Calculated properties

Within HSE06, Ag on Si's site in amorphous Si2N2O (remark: this method missed its lab check in oxides; a learned potential made the glass) is found to have a standard deviation over sites of the vertical level above valence band (charge -1 to 0) of 0.59 eV.
A copper interstitial ($\mathrm{Cu_{i}}$) in non-crystalline La$_2$Si$_2$O$_7$ was studied in HSE06 (remark: this method missed its lab check; a learned potential made the glass; often inside a band), where its standard deviation over sites of the vertical level above valence band (charge +1 to +2) equals 0.46 eV.
A silver interstitial ($\mathrm{Ag_{i}}$) in non-crystalline Ga$_2$O$_3$ was studied in HSE06 (remark: this method missed its lab check; a learned potential made the glass; only 2 of 6 sites gave a value), where its standard deviation over sites of the vertical level above valence band (charge +3 to +2) equals 0.22 eV.
Within HSE06, a substitutional chlorine impurity at the nitrogen site (ClN) in non-crystalline Si$_4$N$_2$O$_5$ (remark: this method missed its lab check in oxides; a learned potential made the glass; HSE06 spreads holes too much in silica) is found to have a standard deviation over sites of the vertical level above valence band (charge -1 to 0) of 1.14 eV.
A substitutional chromium impurity at the titanium site (CrTi) in non-crystalline TiO$_2$ was studied in HSE06 (remark: this method missed its lab check; a learned potential made the glass), where its standard deviation over sites of the vertical level above valence band (charge +2 to +1) equals 0.17 eV.
Within HSE06, a gold interstitial ($\mathrm{Au_{i}}$) in non-crystalline HfSiO$_4$ (remark: this method missed its lab check; a learned potential made the glass) is found to have a standard deviation over sites of the vertical level above valence band (charge +2 to +1) of 0.37 eV, a standard deviation over sites of the vertical level above valence band (charge +1 to 0) of 0.10 eV, a standard deviation over sites of the vertical level above valence band (charge 0 to +1) of 0.52 eV, a standard deviation over sites of the vertical level above valence band (charge 0 to -1) of 0.33 eV and a standard deviation over sites of the vertical level above valence band (charge -1 to 0) of 0.26 eV.
Within HSE06, a carbon interstitial ($\mathrm{C_{i}}$) in non-crystalline SrTiO$_3$ (remark: this method missed its lab check; a learned potential made the glass) is found to have a standard deviation over sites of the vertical level above valence band (charge -4 to -3) of 0.25 eV.
Within HSE06, a substitutional selenium impurity at the aluminum site (SeAl) in non-crystalline AlN (remark: this method missed its lab check in oxides; a learned potential made the glass; often inside a band) is found to have a standard deviation over sites of the vertical level above valence band (charge 0 to +1) of 0.18 eV.
Within HSE06, a carbon interstitial ($\mathrm{C_{i}}$) in non-crystalline TeO$_2$ (remark: this method missed its lab check; a learned potential made the glass) is found to have a standard deviation over sites of the vertical level above valence band (charge +2 to +3) of 0.18 eV.
A substitutional carbon impurity at the oxygen site (CO) in non-crystalline GeO$_2$ was studied in HSE06 (remark: this method missed its lab check; a learned potential made the glass; often inside a band), where its standard deviation over sites of the vertical level above valence band (charge -1 to -2) equals 0.18 eV.
A nitrogen vacancy (VN) in non-crystalline Hf$_2$Si$_2$N$_2$O$_5$ was studied in HSE06 (remark: this method missed its lab check in oxides; a learned potential made the glass; only 2 of 6 sites gave a value), where its standard deviation over sites of the vertical level above valence band (charge 0 to -1) equals 0.06 eV.
A nickel interstitial ($\mathrm{Ni_{i}}$) in non-crystalline SiO$_2$ was studied in HSE06 (remark: this method missed its lab check; a learned potential made the glass; HSE06 spreads holes too much in silica), where its standard deviation over sites of the vertical level above valence band (charge +1 to 0) equals 0.15 eV.
Within HSE06, a nickel interstitial ($\mathrm{Ni_{i}}$) in non-crystalline Y$_2$O$_3$ (remark: this method missed its lab check; a learned potential made the glass; only 2 of 5 sites gave a value) is found to have a standard deviation over sites of the vertical level above valence band (charge +1 to 0) of 0.10 eV.